Computed values

With PET-OMAD-S (machine-learned potential), we obtain for the (11-20) surface of Pb2SeTe (space group R3m) (6.5 Å film) a γ_surf of 0.3 J/m².